First-principles data

Task: estimate the HSE06 ΔSCF on r2SCAN+rVV10 geometries result for a surface Ga atom (bonded to 3 O, and to Cl of the adsorbate; 0.1 Å below the adsorbate-free surface's top heavy atom; Ga-O 1.76 to 1.87 Å, Ga-adsorbate Cl 2.36 Å) beside reacted SiMe3Cl (split into C3H9Si (on O) and Cl (on Ga)) on pristine β-Ga₂O₃(010) (coverage 0.73 per nm²) (remark: its lab check passed, but had no case like this; the surface is metastable, as it has a lower form; other products may be lower).
Answer: ΔBE(Ga 2p3/2) vs. the substrate peak 0.09 eV